Calculated properties

Within spin-polarised G0W0 from HSE06 (with PBEsol+U's spin-orbit coupling added), VScO3 in R-3, no. 148 (start: HSE06) is found to have an Eg (HSE06+G0W0+SOC) of 3.17 eV, an energy separation between spin-up and spin-down conduction band minima from one-shot GW on HSE06 with spin-orbit interaction of 0.84 eV and a separation between the CBM and the lowest empty d state in spin-orbit-corrected one-shot GW starting from HSE06 of 0.00 eV.